Crystal; Space group; Case; Theory; net spin moment [Bohr magnetons per atom]
Rb2LiCrBr6; P-3m1; (10-10) facet, 6.3 Å film; HSE; 0.30
RhCo2NiAg2; P1; -; HSE; 0.98